With r2SCAN with spin-orbit coupling, we obtain for Ba₈Bi₄O₁₇ [Cm, no. 8] a spin splitting at the valence edge in r2SCAN of 0.000 meV, a linear coefficient of the valence edge's spin splitting in r2SCAN of 0.05 eV Å, a share of Rashba's pattern in the valence edge's spins in r2SCAN of 0.00 %, a spin splitting at the conduction edge in r2SCAN of 7 meV and a linear coefficient of the conduction edge's spin splitting in r2SCAN of 0.10 eV Å.